DFT results

compound & case & method & remark & log10 of the net rate per site in s⁻¹, ignoring competing reactions (150 °C) & log10 of the net rate per site in s⁻¹, ignoring competing reactions (250 °C) & log10 of the net rate per site in s⁻¹, ignoring competing reactions (350 °C) \\
\hline
amorphous SiO2 with 4.1 OH per nm² & reaction Ru(tmm)(CO)3 → Ru(tmm)(CO)2* + CO (Ru(tmm)(CO)3 = tricarbonyl(trimethylenemethane)ruthenium) at a full inhibitor layer of butylphosphonic acid (bound by BuPO3H2 + OH* → PC4H10O3* + H2O; 3.4 per nm²), 1.45 nm² cell, gas at 10 Pa & transition-state theory on ωB97M-V//r2SCAN+rVV10 & not checked against measurements; from a constrained structure, not a true saddle; one patch of a glass that a learned potential made; the final products' energy is unknown; the slab has a lower form; with estimated vibrations & -33.2 & -27.2 & -23.1 \\